First-principles data

crystal, system, method, remark, result
adsorbed SiH2Cl2 on bare Ti(0001), "coverage 0.84 per nm², reacted: split into SiH (on Ti), H (on Ti) and 2 × Cl (on Ti), 1 Si-H and 2 Si-Cl bonds opened", r2SCAN+rVV10, the slab's magnetism is unchecked; the slab's magnetism is probably much exaggerated, work function change upon adsorption 0.22 eV; adsorbate spin magnetic moment from Hirshfeld partitioning (absolute value) 0.18 μ_B
Al(iPr-amd)Cl adsorbed on Al-terminated θ-CuAl2(001), "iPr-amd: N,N'-diisopropylacetamidinate", rev-vdW-DF2, -, work function shift on adsorption at 1 adsorbate per 1.83 nm² -0.12 eV; maximum harmonic vibrational wavenumber of the adsorbate 3054 cm^-1